{"formula": "cubic ordered SrTe₀.₇₅Se₀.₂₅", "sg": "Pm3̄m, cubic", "xc": "PBEsol", "formation energy [eV/atom]": -1.79}
{"formula": "tetragonal TiSiC", "sg": "I4̄m2, tetragonal", "xc": "PBEsol", "formation energy [eV/atom]": -0.05}
{"formula": "tetragonal InAl₂SbAs₂", "sg": "I4̄m2, tetragonal", "xc": "PET-OMAD-S (machine-learned potential)", "formation energy [eV/atom]": -0.23}
{"formula": "tetragonal TiAgGa₂", "sg": "P4/mmm, tetragonal", "xc": "PBEsol", "formation energy [eV/atom]": -0.33}